{"compound": "polar o-ZrO2 with 6.25% of the cations replaced by Ga and 1.56% of the O sites left vacant as compensation", "system": "(001) film at -2% biaxial strain, one quasi-random Zr30Ga2O63 cell, single domain, axis 1 the long one and 3 along the polarization as counted from fluorite", "method": "r²SCAN+rVV10", "remark": "not checked against measurements; functionals disagree widely", "piezoelectric modulus e33 [C m⁻²]": -0.50}
{"compound": "wurtzite gallium nitride", "system": "Ga-site Mn, charge 0, spin 2, about C3v symmetry, nucleus: Ga with 4 N at 1.94 to 1.97 Å, 3.17 Å from the atom with the most spin, mean of 3 alike", "method": "r²SCAN on HSE06 geometries", "e²qQ/h for ⁶⁹Ga [MHz]": 7.52, "atomic spin population (Voronoi partitioning) [electrons]": 0.011}